Computed values

## Ta diffusion along the symmetrical [1-10] tilt boundary (Σ = 3, (112) boundary plane) in face-centred cubic Rh
PBEsol results
remark: the same calculation in r2SCAN missed its lab check
segregation energy from the energetically most favorable site in bulk rhodium (negative if exothermic): -0.11 eV